DFT results

According to PET-MAD-S 1.6 (machine-learned potential), tin substituting for gallium in GaAuPd2Sc4 [R-3m, rhombohedral] (on 1 of 4 sublattice sites) has a ΔE_sub of 0.13 eV.
According to WC, silver substituting for nickel in Sn4AuNi2 [R-3m, rhombohedral] (on 1 of 8 sublattice sites) (remark: doubtful: it includes the strain energy of another functional's geometry) has a ΔE_sub of 0.89 eV.
At the DFT-PBEsol level, tantalum substituting for hafnium in Mn4VHf [F-43m, cubic] (on 1 of 4 sublattice sites) shows a ΔE_sub of -0.02 eV.
According to DFT-HSE06, tin substituting for germanium (site 2 of 3) in Ge3Sb2SeTe5 [P1, triclinic] (on 1 of 9 sublattice sites) (remark: doubtful: it includes the strain energy of another functional's geometry) has a ΔE_sub of -0.38 eV.
According to SevenNet-0 (machine-learned potential), Br substituting for S in tolovkite (IrSbS) [P213] (1 in 8) has a ΔE_sub of 1.07 eV.
At the DFT (LDA) level, yttrium substituting for silver in chalcopyrite GaAgS2 [I-42d, tetragonal] (on 1 of 16 sublattice sites) (remark: doubtful: it includes the strain energy of another functional's geometry) shows a ΔE_sub of -0.82 eV.
According to PET-OMat-S (machine-learned potential), W substituting for V (next to 4 Al and 8 V) in V5Al3 [C2/m] (1 in 20) has a ΔE_sub of 0.45 eV.
According to BEEF-vdW, sulfur substituting for bromine in Ag3Br2Cl2 [P-1, triclinic] (on 1 of 10 sublattice sites) (remark: doubtful: it includes the strain energy of another functional's geometry) has a ΔE_sub of 1.55 eV.
According to rev-vdW-DF2, platinum substituting for rhenium in ReSTe [I-4m2, tetragonal] (on 1 of 8 sublattice sites) (remark: doubtful: it includes the strain energy of another functional's geometry) has a ΔE_sub of 1.20 eV.
According to DFT-PBEsol, copper substituting for gold in Ag3Au2La3 [P31m, trigonal] (on 1 of 6 sublattice sites) has a ΔE_sub of 1.25 eV.
According to DFT (LDA), mercury substituting for zinc (site 1 of 2) in Zn2CdS3 [R3m, rhombohedral] (on 1 of 8 sublattice sites) (remark: doubtful: it includes the strain energy of another functional's geometry) has a ΔE_sub of 1.34 eV.
At the DFT-PBEsol level, Mo substituting for Cd in chalcopyrite CdSnAs2 [I-42d] (1 in 8) shows a ΔE_sub of 2.02 eV.
According to rMS-RPBEl, Br substituting for P in TaP [I41md] (1 in 18) (remark: doubtful: it includes the strain energy of another functional's geometry) has a ΔE_sub of 3.50 eV.
According to r2SCAN+SOC, vanadium substituting for ruthenium in B2 AlRu [Pm-3m, cubic] (on 1 of 16 sublattice sites) (remark: doubtful: it includes the strain energy of another functional's geometry) has a ΔE_sub of 0.56 eV.
According to DFT-HSE06, scandium substituting for vanadium in D022 Al3V (on 1 of 9 sublattice sites) has a ΔE_sub of 0.76 eV.
At the MACE-MPA-0 (machine-learned potential) level, selenium substituting for phosphorus in Th3P4 [I-43d, cubic] (on 1 of 16 sublattice sites) shows a ΔE_sub of -0.65 eV.
According to rMS-RPBEl, sodium substituting for calcium in CaCl2 [P4_2/mnm, tetragonal] (on 1 of 8 sublattice sites) (remark: doubtful: it includes the strain energy of another functional's geometry) has a ΔE_sub of 4.87 eV.
At the DFT-PBEsol level, phosphorus substituting for germanium in stannite-type ZnCu2GeTe4 (on 1 of 4 sublattice sites) (remark: doubtful) shows a ΔE_sub of 1.04 eV.
At the PET-OMat-S (machine-learned potential) level, Zn substituting for Sn in hexagonal Mn3Sn [P63/mmc] (1 in 6) shows a ΔE_sub of 0.57 eV.
At the DFT-r2SCAN level, As substituting for Sb in Sr4SbP2 [I-42d] (1 in 4) shows a ΔE_sub of -0.39 eV.
According to SOGGA11, Ni substituting for Pt in YPt2B [P3212] (1 in 18) has a ΔE_sub of 0.95 eV.
According to BEEF-vdW, nickel substituting for copper in CuAu2Sr [R-3m, rhombohedral] (on 1 of 8 sublattice sites) (remark: doubtful: it includes the strain energy of another functional's geometry) has a ΔE_sub of 0.40 eV.
According to MACE-MPA-0 (machine-learned potential), zirconium substituting for bismuth in eulytite (Bi4Si3O12) (on 1 of 8 sublattice sites) has a ΔE_sub of -5.07 eV.
At the PET-OMat-S (machine-learned potential) level, P substituting for Se (site 1 of 2) in Y8C3NSe4 [R-3m] (1 in 8) shows a ΔE_sub of 1.04 eV.
According to rev-vdW-DF2, Co substituting for Ru (site 2 of 2) in Ru2Si [Pnma] (1 in 16) (remark: doubtful: it includes the strain energy of another functional's geometry) has a ΔE_sub of -0.05 eV.
According to DFT-PBEsol, Ti substituting for Si in TaSi2 [P3112] (1 in 18) has a ΔE_sub of 1.08 eV.
At the OFR2 level, bismuth substituting for lead in Pb2Pt [I4/mcm, tetragonal] (on 1 of 16 sublattice sites) (remark: doubtful: it includes the strain energy of another functional's geometry) shows a ΔE_sub of 0.04 eV.
According to DFT-PBEsol, nitrogen substituting for carbon in Al2Ta3C [P4_132, cubic] (on 1 of 4 sublattice sites) (remark: doubtful) has a ΔE_sub of -1.43 eV.
At the BEEF-vdW level, copper substituting for aluminum (site 2 of 2) in Al4SrO7 [C2/c, monoclinic] (on 1 of 16 sublattice sites) (remark: doubtful: it includes the strain energy of another functional's geometry) shows a ΔE_sub of 8.08 eV.
According to DFT-r2SCAN, P substituting for Te in PtTe [R-3m] (1 in 26) (remark: doubtful: it includes the strain energy of another functional's geometry) has a ΔE_sub of 0.20 eV.
According to r2SCAN+SOC, molybdenum substituting for niobium in Nb2TaC2 [R-3m, rhombohedral] (on 1 of 14 sublattice sites) (remark: doubtful: it includes the strain energy of another functional's geometry) has a ΔE_sub of 0.95 eV.
According to DFT-HSE06, germanium substituting for silicon in Y4SiAsS2 [P2/m, monoclinic] (on 1 of 4 sublattice sites) has a ΔE_sub of -0.34 eV.